- m-HfO2, Mg_Hf, q = +1, spin S = 1/2: r²SCAN (remark: rough, as a distortion around the defect is nearly unstable) smallest eigenvalue of the on-site force-constant matrix of Mg 7.4 eV/Å², middle eigenvalue of the on-site force-constant matrix of Mg 10.9 eV/Å², on-site force constant of Mg along the stiffest direction 14.8 eV/Å²